First-principles data

Task: estimate the r2SCANh result for orthorhombic Sr2Ge (space group Pnma).
Answer: formation energy -0.65 eV/atom

Task: estimate the HSEsol result for MgZnSi2As4 (space group No. 82).
Answer: formation energy -0.32 eV/atom

Q: What does r2SCAN give for MgAg2Zn (space group No. 225)?
A: The formation energy is -0.13 eV/atom.

Q: What does r2SCAN give for La36W5O66(SO6) (space group No. 2)?
A: The formation energy is -3.43 eV/atom.

Q: What does r2SCAN give for V4S9Br4 (space group No. 129)?
A: The formation energy is -0.91 eV/atom.

Q: What does r2SCAN give for LuBi2O4Cl (space group No. 123)?
A: The formation energy is -2.21 eV/atom.

Q: What does r2SCAN give for MgRh6SiAs3 (space group No. 187)?
A: The formation energy is -0.68 eV/atom.

Task: estimate the r2SCAN result for BaZn(CN2)2 (space group No. 61).
Answer: formation energy -0.58 eV/atom

Task: estimate the HSE06 result for RhSbSe (space group No. 198).
Answer: formation energy -0.78 eV/atom

Q: What does PBEsol give for HfZr2C2 (space group No. 12)?
A: The formation energy is -0.84 eV/atom.

Q: What does r2SCAN+rVV10 give for Au3In20TiSe32 (space group No. 42)?
A: The formation energy is -0.61 eV/atom.

Task: estimate the r2SCAN result for Hf3ZrC2 (space group No. 166).
Answer: formation energy -0.76 eV/atom

Task: estimate the r2SCAN result for high-temperature Ru2Ge3.
Answer: formation energy -0.32 eV/atom

Q: What does r2SCAN give for LaMoO5 (space group No. 14)?
A: The formation energy is -2.63 eV/atom.

Task: estimate the r2SCAN result for LiCuIrO4 (space group No. 74).
Answer: formation energy -1.11 eV/atom

Q: What does r2SCAN+rVV10 give for CsTb2Ag3Se5 (space group No. 63)?
A: The formation energy is -1.33 eV/atom.

Task: estimate the r2SCAN result for Pd3Au5 (space group No. 65).
Answer: formation energy -0.10 eV/atom

Q: What does r2SCAN+rVV10 give for GeAsTe2 (space group No. 123)?
A: The formation energy is 0.07 eV/atom.

Q: What does r2SCAN give for ZrTi3N4 (space group No. 65)?
A: The formation energy is -1.90 eV/atom.

Task: estimate the r2SCAN result for Mg2HgZnS4 (space group I-42m).
Answer: formation energy -1.12 eV/atom

Q: What does HSEsol give for Ca7CrSn4Se16 (space group No. 12)?
A: The formation energy is -1.30 eV/atom.

Q: What does r2SCAN give for ZnInGaS4 (space group No. 82)?
A: The formation energy is -0.86 eV/atom.

Q: What does r2SCAN+rVV10 give for BiSc4Se3 (space group No. 47)?
A: The formation energy is -1.54 eV/atom.

Q: What does r2SCAN+rVV10 give for Hg3Cd8WSe12 (space group No. 1)?
A: The formation energy is -0.42 eV/atom.